DFT results

compound & space group & system & method & remark & result \\
\hline
TaSbO5 & P2/m, no. 10 & - & DFT (PBE) & - & formation energy -2.01 eV per atom \\
Si4C3Ge & Cm, no. 8 & applied [100]–[010] shear of +2.4% & DFT (PBE) & - & density of states within about 0.2 eV of the Fermi level 0.140 states/eV per atom; energy relative to the unstrained cell 2.249 meV/atom; shear stress 2.282 GPa \\
CaCdF4 (calcium cadmium fluoride) & P4/mmm, no. 123 & - & DFT (PBEsol) & without LO-TO splitting & highest zone-center phonon 389 cm⁻¹ \\
theta-Al2O3 & - & +0.5% strain applied along the [010] axis & PET-OMAD-S (machine-learned potential) & - & lowest optical phonon at the zone centre (negative if imaginary) 193.0 cm⁻¹ \\
Te2SiO6 & P21/c, no. 14 & - & MACE-MPA-0 (machine-learned potential) & - & lowest optical phonon at the zone centre (negative if imaginary) 58.15 cm⁻¹ \\
BaCaTi2O6 (barium calcium titanium oxide) & Fm-3m, no. 225 & lattice fixed to that of BaSrTi2O6 & DFT (r2SCAN) & - & calculated band gap 2.20 eV \\
NaAgB2Se4 & I422 & - & DFT (PBEsol) & - & lattice constant a 7.207 Å; lattice constant c 5.584 Å; density 5.364 g/cm³; mean distance to the nearest neighbour 2.256 Å \\
ZrHfSi2 (zirconium hafnium silicide) & Pmmm, no. 47 & - & DFT (LDA) & without LO-TO splitting & highest zone-center phonon 358 cm⁻¹ \\